{"compound": "adsorbed Hf monomer at a type-B step (triangular microfacet) on Rh(111)", "method": "transition-state theory on RPBE with PBEsol's prefactor", "remark": "the same calculation in r2SCAN+rVV10 missed its lab check on barriers", "rate per path of hopping on the terrace (25 °C) [s⁻¹]": 1.9e+07, "rate per path of hopping on the terrace (100 °C) [s⁻¹]": 1.9e+08, "rate per path of hopping on the terrace (250 °C) [s⁻¹]": 2.6e+09, "rate per path of hopping on the terrace (400 °C) [s⁻¹]": 1.1e+10}
{"compound": "adsorbed Ni monomer at a type-B step (triangular microfacet) on Al(111)", "method": "transition-state theory on PBEsol with r²SCAN+rVV10's prefactor", "remark": "the same calculation in r2SCAN+rVV10 missed its lab check on barriers; the adatom is metastable, as it's lower once it enters or rearranges the surface", "rate per path of hopping on the terrace (25 °C) [s⁻¹]": 6.1e+09, "rate per path of hopping on the terrace (100 °C) [s⁻¹]": 2.2e+10, "rate per path of hopping on the terrace (250 °C) [s⁻¹]": 9.3e+10}
{"compound": "single Ag adatom at a close-packed step of Ta(110)", "method": "transition-state theory on r²SCAN+rVV10 with PBEsol's prefactor", "remark": "this method missed its lab check on barriers; the program warned about an electronic state; the slab's magnetism may be an artefact", "rate per path of hopping on the terrace (25 °C) [s⁻¹]": 9.6e+06, "rate per path of hopping on the terrace (100 °C) [s⁻¹]": 9.9e+07, "rate per path of hopping on the terrace (250 °C) [s⁻¹]": 1.4e+09, "rate per path of hopping on the terrace (400 °C) [s⁻¹]": 6.3e+09}
{"compound": "a single Ag adatom at a B step (with a triangular microfacet) of Pt(111)", "method": "transition-state theory on r²SCAN+rVV10 with PBEsol's prefactor", "remark": "this method missed its lab check on barriers; the slab's magnetism may be an artefact", "rate per path of hopping on the terrace (25 °C) [s⁻¹]": 2.2e+10, "rate per path of hopping on the terrace (100 °C) [s⁻¹]": 5.2e+10}
{"compound": "one Sb adatom at the A step of Ag(111), the step with a square microfacet", "method": "transition-state theory on r²SCAN+rVV10", "remark": "this method missed its lab check on barriers; only a scale, as the barrier is under 3 kT", "rate per path of hopping on the terrace (100 °C) [s⁻¹]": 1.5e+11, "rate per path of hopping on the terrace (250 °C) [s⁻¹]": 3e+11, "rate per path of hopping on the terrace (400 °C) [s⁻¹]": 4.5e+11}
{"compound": "adsorbed Ir monomer at a type-B step (triangular microfacet) on Pd(111)", "method": "transition-state theory on r²SCAN+rVV10 with PBEsol's prefactor", "remark": "this method missed its lab check on barriers; the adatom is metastable, as it's lower once it enters or rearranges the surface; the slab's magnetism may be an artefact", "rate per path of hopping on the terrace (25 °C) [s⁻¹]": 6.7e+10}
{"compound": "adsorbed Pd monomer at a type-B step (triangular microfacet) on Au(111)", "method": "transition-state theory on RPBE with r²SCAN+rVV10's prefactor", "remark": "the same calculation in r2SCAN+rVV10 missed its lab check on barriers; only a scale, as the barrier is under 3 kT", "rate per path of hopping on the terrace (25 °C) [s⁻¹]": 1.7e+11, "rate per path of hopping on the terrace (100 °C) [s⁻¹]": 2.9e+11, "rate per path of hopping on the terrace (250 °C) [s⁻¹]": 5.2e+11, "rate per path of hopping on the terrace (400 °C) [s⁻¹]": 7.2e+11}
{"compound": "single Ti adatom at a close-packed step of Nb(110)", "method": "transition-state theory on PBEsol", "remark": "the same calculation in r2SCAN+rVV10 missed its lab check on barriers; functionals disagree on its spin", "rate per path of hopping on the terrace (25 °C) [s⁻¹]": 4.8e+09, "rate per path of hopping on the terrace (100 °C) [s⁻¹]": 1.5e+10, "rate per path of hopping on the terrace (250 °C) [s⁻¹]": 5.8e+10}
{"compound": "a single Nb adatom at a close-packed step of Mo(110)", "method": "transition-state theory on RPBE with r²SCAN+rVV10's prefactor", "remark": "the same calculation in r2SCAN+rVV10 missed its lab check on barriers", "rate per path of hopping on the terrace (25 °C) [s⁻¹]": 34000, "rate per path of hopping on the terrace (100 °C) [s⁻¹]": 1.2e+06, "rate per path of hopping on the terrace (250 °C) [s⁻¹]": 7.1e+07, "rate per path of hopping on the terrace (400 °C) [s⁻¹]": 6.8e+08}
{"compound": "single Ag adatom at a close-packed step of Ni(100)", "method": "transition-state theory on r²SCAN+rVV10 with RPBE's prefactor", "remark": "this method missed its lab check on barriers", "rate per path of hopping on the terrace (25 °C) [s⁻¹]": 230000, "rate per path of hopping on the terrace (100 °C) [s⁻¹]": 5.6e+06, "rate per path of hopping on the terrace (250 °C) [s⁻¹]": 2.2e+08, "rate per path of hopping on the terrace (400 °C) [s⁻¹]": 1.6e+09}